Calculated properties

1. bare InP (110) surface, reaction SiH4(g) → SiH3* + H* (dissociative adsorption; SiH3 goes to the P atom and H to the In atom) at two top atoms that face each other across a trough (bare In and bare P), periodic cell with a 1.47 nm² cross section: r2SCAN+rVV10 ZPE correction to the activation energy relative to the adsorbed state -0.02 eV, ZPE contribution to the barrier height measured from the separated reactants 0.01 eV, zero-point energy correction to the adsorption energy before reaction 0.03 eV, ΔZPE of reaction from the separated reactants to the product 0.01 eV
2. hydroxylated (001) surface of anatase TiO2, bearing 4.7 terminal OH groups per square nanometre, reaction O-H* + TiCp2Cl2 → O-Ti(C5H5)2Cl* + HCl (first ligand exchange), 1.28 nm² slab cell: r2SCAN+rVV10 ZPE correction to the activation barrier, relative to the adsorbed state -0.01 eV, zero-point vibrational energy (ZPVE) correction to the TS energy, relative to the separated reactants -0.01 eV, zero-point energy correction to the adsorption energy before reaction 0.01 eV, zero-point correction to ΔE_rxn, from the separated reactants to the separated products -0.12 eV
3. ScF3(100) at its fivefold site, ligand transfer F* + AlCl(CH3)2 → Cl* + AlF(CH3)2, which hands Cl to a top Sc atom (originally bonded to 5 F; already with 1 Cl in place of as many F), 1.62 nm² cell: r2SCAN+rVV10 (remark: other bonds change too; the saddle covers only part of the step; the saddle may be that of another motion) ZPE correction to the activation energy from the adsorbed state 0.01 eV, ZPE correction to E_TS (referenced to separated reactants) 0.02 eV
4. pristine Al(111) surface, reaction TiCl3* → TiCl2* + Cl* (further dissociation; following TiCl4 → TiCl3* + Cl*; the grafted Ti is bonded to three Al of the surface), 1.10 nm² slab cell: r2SCAN+rVV10 ZPVE correction to the barrier height, referenced to the path's starting point -0.01 eV, ZPE(final state) − ZPE(initial state) 0.00 eV
5. α-cristobalite SiO2(101) terminated by 4.9 non-geminal single silanol groups per nm², reaction O-SiMe3* + Zr(NMe2)4 → O-Zr(NMe2)3* + SiMe3(NMe2) (inhibitor's displacement; following O-H* + SiMe3(NMe2) → O-SiMe3* + HNMe2; the grafted Si is bonded to one O of the surface), 1.63 nm² slab cell: r2SCAN+rVV10 (remark: the saddle may be that of another motion) ZPE correction to the activation barrier, relative to the adsorbed state -0.04 eV, zero-point vibrational energy (ZPVE) correction to the TS energy, relative to the separated reactants -0.04 eV
6. uncovered monoclinic ZrO2(-111), reaction WF5* → WF4* + F* (further dissociation; following WF6 → WF5* + F*; the grafted W is bonded to two O of the surface), 1.33 nm² slab cell: r2SCAN+rVV10 ΔZPE‡ -0.02 eV, ZPE(final state) − ZPE(initial state) -0.01 eV
7. bare MgO(100), ligand transfer O* + BBr3 → O-BBr2* + Br*, which hands Br to a top Mg atom (originally bonded to 5 O), 1.41 nm² cell: r2SCAN+rVV10 (remark: the saddle may be that of another motion) ZPE correction to the activation energy from the adsorbed state 0.02 eV, ZPE correction to E_TS (referenced to separated reactants) 0.04 eV
8. InN(000-1) surface with hydrogen adatoms, reaction H(g) + H* → H2(g) (abstraction by a radical) at a surface N atom, fractional H surface coverage 0.75, slab supercell with 1.30 nm² surface area per side: r2SCAN+rVV10 ZPE correction to the activation barrier, relative to the adsorbed state -0.11 eV, zero-point vibrational energy (ZPVE) correction to the TS energy, relative to the separated reactants -0.04 eV, zero-point energy correction to the adsorption energy before reaction 0.06 eV, zero-point correction to ΔE_rxn, from the separated reactants to the separated products -0.04 eV